Calculated properties

Q: What does r2SCAN+U+rVV10 give for orthorhombic CoWI5 (Cmme, orthorhombic)?
A: The largest atomic magnetic moment is 2.56 μ_B and the saturation magnetic polarisation Js is 0.00 T.

Q: What does DD-r2SCANH with spin-orbit coupling give for monoclinic HgWO4 (C2/c, monoclinic)?
A: The difference between the lowest direct and fundamental band gaps (E_dir − Eg) in DD-r2SCANH is 0.33 eV.

Task: estimate the a learned potential, which relaxed it where DFT didn't result for Na6Mn5Te8 (C2).
Answer: relaxed volume (MLIP only) 32.93 Å^3/atom, MLIP formation energy of the MLIP-relaxed structure -0.788 eV/atom and MLIP hull distance at the MLIP-optimized geometry 57 meV per atom

Task: estimate the PBE result for V6Cr3B2C7 (Amm2).
Answer: shear modulus μ 204 GPa and tensile modulus 497 GPa

Task: estimate the r2SCAN+U fit to orders result for orthorhombic NaMnF3 (Pnma, orthorhombic) (transition: Néel).
Answer: Curie-Weiss temperature from energy mapping -87 K, magnon band width W_mag (fit to spin configurations) 9 meV and spin-wave velocity vsw from exchange constants fitted to different magnetic orders 3.3 km s⁻¹
In the lab, NaMnF3 (Pnma) shows a Curie-Weiss temperature of -117 K.

Task: estimate the r2SCAN+rVV10 result for monoclinic Na3Cu2SiP3 (C2/m, monoclinic).
Answer: density 3.41 g/cc and E_coh per atom 3.41 eV/atom

Task: estimate the r2SCAN+U+rVV10 result for tetragonal CaVO3 (P4mm, tetragonal).
Answer: density 4.13 g/cc and E_hull (compound itself excluded from the hull) 73 meV per atom
In experiments on CaVO3 (perovskite type, Pnma), the density is 4.291 g/cm³ (X-ray cell volume).

Q: What does r2SCAN+rVV10 give for triclinic CrZrF6 (P-1, triclinic)?
A: The volume is 14.0 Å^3/atom.

Task: estimate the r2SCAN result for orthorhombic WMo2Co3P3 (Amm2, orthorhombic).
Answer: density 9.95 g/cc, E_hull (compound itself excluded from the hull) 5 meV per atom, E_coh per atom 5.33 eV/atom and density of states at the Fermi energy 0.52 per eV per atom

Q: What does r2SCAN give for parkerite-type Ni3Bi2S2?
A: The density is 8.48 g/cc, the E_hull (compound itself excluded from the hull) is -10 meV per atom, the E_coh per atom is 3.81 eV/atom and the density of states at the Fermi energy is 0.29 per eV per atom.
Experimentally, Ni3Bi2S2 (parkerite, Pmc21) has a density of 8.4 g/cm³.

Q: What does PBEsol give for monoclinic Mg3Hf2Ta2S8 (P2/m, monoclinic)?
A: The E_f is -1.33 eV/atom.

Q: What does r2SCAN give for rhombohedral Rb3OCl (R-3c, rhombohedral)?
A: The E_f is -1.50 eV/atom.